Computed values

compound & case & functional & remark & shortest Ir–Ir bond length [Å] & Ir-Ir bond length (max) [Å] & Ir–C(ads) bond length [Å] \\
\hline
bare (111)-oriented iridium surface & surface Ir atom (bonded to 9 Ir, and to C of the adsorbate; 0.2 Å above the adsorbate-free surface's top heavy atom) beside intact adsorbed COS, adsorbate coverage of 0.98 per nm² & r2SCAN+rVV10 & at best metastable, as a reacted form is lower & 2.74 & 2.87 & 1.98 \\